DFT results

compound, symmetry, case, method, result
tetragonal YRuIrSi₂, "I4̄m2, tetragonal", "Pd dopant on a Ru site (Pd_Ru), Pd doping level: 20%", r2SCAN, DOS within ~0.4 eV of EF 0.334 states/eV per atom
SO3, P21/c, "P substituting for O (site 2 of 3), 1 in 24", rVV10, net spin magnetic moment per cell 1 μ_B; largest atomic spin magnetic moment 0.367 μ_B